Computed values

compound  symmetry  system  theory  single-axis r.m.s. atomic displacement √⟨u²⟩ of Hg at T = 298 K (r2SCAN meta-GGA) [Å]
BaHgSe<sub>2</sub>  Pmc2<sub>1</sub>  element: Hg  r2SCAN+rVV10, harmonic  0.153